{"compound": "trigonal Cd₃ZnS₂Te₂", "space_group": "P3m1", "method": "GGA-PBEsol", "lowest ω_opt(Γ) (< 0 if imaginary) [cm⁻¹]": 23.45}
{"compound": "Sn3S2Se4", "space_group": "Cm", "system": "+1.5% biaxial strain in the (001) plane", "method": "TASK", "theoretical direct gap E_g,dir [eV]": 1.520}
{"compound": "MgHfAu2", "space_group": "Fm-3m", "method": "AM05", "remark": "without LO-TO splitting", "highest optical phonon frequency at Γ [cm⁻¹]": 247}
{"compound": "CaZn2La", "space_group": "Fm-3m", "method": "GGA-PBEsol", "E_f [eV per atom]": -0.3}
{"compound": "tetragonal BaMgZnGa₂", "space_group": "I4̄m2", "system": "uniaxially strained by -1% along [110]", "method": "r2SCAN meta-GGA", "lowest ω_opt(Γ) (< 0 if imaginary) [cm⁻¹]": 88.13}
{"compound": "VRh2", "space_group": "Cmcm", "method": "r2SCAN meta-GGA", "DOS near E_F (about ±0.2 eV) [states/eV per atom]": 1.046}
{"compound": "ZrNb2N3", "space_group": "P-6m2", "method": "r2SCAN meta-GGA", "theoretical band gap E_g [eV]": 0.0}
{"compound": "rhombohedral MgHg₃ZnTe₅", "space_group": "R3m", "system": "P = 1.5 GPa", "method": "PET-OMat-S (machine-learned potential)", "remark": "without LO-TO splitting", "highest optical phonon frequency at Γ [cm⁻¹]": 266}
{"compound": "monoclinic NaAl₂S₃I", "space_group": "Cm", "system": "-0.75% isotropic strain within the (001) plane", "method": "GGA-PBEsol", "remark": "without LO-TO splitting", "highest optical phonon frequency at Γ [cm⁻¹]": 483}
{"compound": "monoclinic ZnCdInPN₄", "space_group": "Pc", "method": "r2SCAN meta-GGA", "average volume per atom [Å3/atom]": 12}
{"compound": "orthorhombic Tl₂H₂I₃Br", "space_group": "Fmm2", "system": "-1% isotropic strain within the (001) plane", "method": "SCAN+rVV10", "average volume per atom [Å3/atom]": 31}
{"compound": "HgZn4S5", "space_group": "I-4m2", "method": "r2SCAN+D4", "average volume per atom [Å3/atom]": 20}
{"compound": "triclinic Na₂In₂SiGe₃O₁₂", "space_group": "P1", "method": "SevenNet-0 (machine-learned potential)", "remark": "without LO-TO splitting", "highest optical phonon frequency at Γ [cm⁻¹]": 956}
{"compound": "Cd2MgSe2Te", "space_group": "Immm", "system": "on the lattice of Pb2MgSe2Te", "method": "r2SCAN meta-GGA", "remark": "without LO-TO splitting", "highest optical phonon frequency at Γ [cm⁻¹]": 121}
{"compound": "monoclinic LiSbS", "space_group": "C2/m", "system": "P = 3 GPa", "method": "r2SCAN meta-GGA", "average volume per atom [Å3/atom]": 21}
{"compound": "trigonal Ga₈TeSe₇", "space_group": "P3m1", "system": "uniaxially strained by +0.75% along [112̄0]", "method": "HSE06+D3(BJ)", "theoretical band gap E_g [eV]": 1.4}
{"compound": "Li2BeSi", "space_group": "F-43m", "method": "GGA-PBEsol", "hole eff. mass (directional harmonic avg.) [m0]": 0.106, "isotropic shear modulus μ (Hill approximation) [GPa]": 66.24, "Hill Young's modulus E_H [GPa]": 149.3, "C11 [GPa]": 134.0, "C12 [GPa]": 33.06}
{"compound": "GaAlN2", "space_group": "P-4m2", "system": "at 2.5 GPa", "method": "r2SCAN meta-GGA", "average volume per atom [Å3/atom]": 11}
{"compound": "Hf3Te2", "space_group": "I4/mmm", "method": "HSE06+D3(BJ)", "average volume per atom [Å3/atom]": 23}
{"compound": "orthorhombic TiW", "space_group": "Imma", "system": "constrained to the TiV lattice", "method": "LAK", "DOS near E_F (about ±0.2 eV) [states/eV per atom]": 1.020, "average electron speed at the Fermi level [10⁵ m/s]": 3.563}
{"compound": "hexagonal Au₂Pd₃In", "space_group": "P6̄m2", "method": "r2SCAN meta-GGA", "ρλ along the c-axis [10⁻¹⁶ Ω m²]": 15.98}
{"compound": "tetragonal SrYSi", "space_group": "P4/nmm", "method": "GGA-PBEsol", "K_0 [GPa]": 41}
{"compound": "tetragonal Ti₃Zn₂Si", "space_group": "P4/mmm", "method": "r2SCAN meta-GGA", "E_f [eV per atom]": -0.3}
{"compound": "orthorhombic InGaTe₃", "space_group": "Cmc2₁", "method": "r2SCAN+D3(BJ)+SOC", "E_f [eV per atom]": -0.4}